Calculated properties

According to r²SCAN with spin–orbit coupling, Ag₄SnP₁₀ (R3m, no. 160) (remark: The undoped crystal's own electrons and holes change the coefficient by 10 μV/K or more up to 10²⁰ per cm³ at 300 K, up to 10²⁰ at 600 K and up to 10²⁰ at 900 K, and the second set's often at heavier doping and lower temperature too. Those values, of which some even have their sign reversed, hang on the overlap, and on giving electrons and holes the same relaxation time. r2SCAN can close a real gap. HSE06 gives these bands no gap) has an equilibrium electron-hole pair density of the undoped crystal at room temperature of 4.4e+19 cm⁻³, an equilibrium electron-hole pair density of the undoped crystal at 600 K of 5.2e+19 cm⁻³ and an equilibrium electron-hole pair density of the undoped crystal at 900 K of 6.7e+19 cm⁻³.
According to r²SCAN, ScSeS (C2/m, no. 12) has a cell volume per atom of 22.7 Å3/atom.
According to HSE, InTa₇O₁₉ (P6̄c2, no. 188) has an optical permittivity ε_opt of 4.79, a refractive index of 2.19, a birefringence δ of 0.018, a reflectance in the transparent region below the gap of 0.139 and an α_el of 44.3 Å³ per formula unit.
According to r²SCAN, Na₃In(PO₄)₂ (C2/m, no. 12) has a hole polaron binding energy (Fröhlich model) of 357 meV and an electron polaron binding energy (Fröhlich model) of 173 meV.
According to HSE06 with spin–orbit coupling, positive charge carriers (holes) in CuAuGa₂S₄ (I4̄, no. 82) has a largest ratio of power factor to scattering time at room temperature of 14 ×10¹⁰ W/(m K² s), a largest ratio of power factor to scattering time at 600 K of 40 ×10¹⁰ W/(m K² s) and a largest ratio of power factor to scattering time at 900 K of 60 ×10¹⁰ W/(m K² s).
According to r²SCAN and HSE06, Ag2FeSiS4 (Pc) has a highest polar longitudinal optical phonon frequency of 531 cm⁻¹.
According to r²SCAN+U with spin–orbit coupling, electrons in the conduction band of MgNiF₆ (R3̄, no. 148) (remark: The electrons are so heavy that they may hop rather than move in bands, which the calculation assumes) has a thermopower S with 1e+18 carriers/cm³ at room temperature of -830 μV K⁻¹, a thermopower S with 1e+19 carriers/cm³ at room temperature of -632 μV K⁻¹, a thermopower S with 1e+20 carriers/cm³ at room temperature of -434 μV K⁻¹ and a thermopower S with 1e+21 carriers/cm³ at room temperature of -237 μV K⁻¹.
According to r²SCAN, BiIrTe (P2₁3, no. 198) has a stiffness coefficient c11 of 242 GPa, a stiffness coefficient c12 of 59.4 GPa and a stiffness coefficient c44 of 65.1 GPa.